Simulation summary

Compound; Space group; Theory; Result
orthorhombic ThPt; Pnma, no. 62; r²SCAN; "density 14.42 g cm⁻³; cohesive energy (E_coh) 7.10 eV atom⁻¹; density of states at the Fermi level 0.809 per eV per atom"
orthorhombic Cs2CuNbSe4; Fddd, no. 70; PBE; "density 4.32 g cm⁻³; decomposition energy ΔE_d (compound minus competing phases) 6 meV/atom; cohesive energy (E_coh) 3.81 eV atom⁻¹"
U2OSe2; P212121; r2SCAN+rVV10; "density 9.40 g cm⁻³; decomposition energy ΔE_d (compound minus competing phases) 50 meV/atom; cohesive energy (E_coh) 6.26 eV atom⁻¹"
hexagonal Ti2Sn; P6_3/mmc, no. 194; r²SCAN; "density 6.52 g cm⁻³; decomposition energy ΔE_d (compound minus competing phases) 14 meV/atom; cohesive energy (E_coh) 4.58 eV atom⁻¹"